When Cd_In in Ta3In intermetallic (Pm-3n, #223) (1-in-8 replacement) is calculated with HSE06, the substitution energy is 0.82 eV.
We ran r²SCAN on a (110) slab of Y5PtAu4 intermetallic (P4/mmm, #123) (7.5 Å thick film) and found that its mean distance to the nearest neighbour is 2.975 Å, its distance between the film's outermost nuclei is 5.099 Å and its shortest distance between two atoms is 2.804 Å.
When a (11-20) slab of MnFe2Ni intermetallic (P3m1, #156) (7.3 Å thick film) is calculated with LDA, the magnetic moment is 2.40 μB/atom.
When Na3N (Pm-3m) is calculated with r²SCAN, the computed band gap is 0.00 eV.
We ran PET-MAD-S 1.6 (machine-learned potential) on V_As^{0} (site 2 of 2) in lanthanum yttrium arsenide (La5YAs6) (C2/m, #12) (36-atom host supercell, chemical potentials taken from the elemental phases) and found that its formation energy is 3.30 eV.
We ran PBEsol+DMFT on Li_Si in CuSiO3 (copper metasilicate) (Pmma, #51) (25% Li-doped) (remark: not the ground state) and found that its largest lasting moment of a d shell in the paramagnet is 1.003 μB and its largest instantaneous moment of a d shell is 1.157 μB.
We ran HSE06 on a (010) slab of Zr3Pt3ZnAl2 intermetallic (Amm2, #38) (6.1 Å thick film) and found that its work function is 3.71 eV.
We ran r²SCAN on Hf_Zr (site 1 of 2) in GaZn2NiIr2Zr3 (Cm, #8) (1-in-9 replacement) and found that its density of states within about 0.4 eV of the Fermi level is 0.612 states/eV per atom.
When a (110) slab of Sc5Fe intermetallic (C2/m, #12) (12.2 Å thick film) is calculated with vdW-DF-C09 (remark: doubtful: it includes the strain energy of another functional's geometry), the surface energy is 1.82 J/m2.
We ran r²SCAN on the (100) surface of BaCuSn (P4/nmm) (11.7 Å film) (remark: doubtful) and found that its density of states within about 0.2 eV of the Fermi level is 0.483 states/eV per atom.
We ran r²SCAN on Se_Ge in chalcopyrite cadmium germanium arsenide (25% Se-doped) and found that its lattice constant a is 6.018 Å, its lattice constant c is 11.56 Å, its mean distance from the doped site to its 4 nearest neighbours is 2.637 Å and its change in volume per atom is 3.405 %.
When Ge5SiC (Imm2) is calculated with HSE06, the formation energy is 0.35 eV/atom.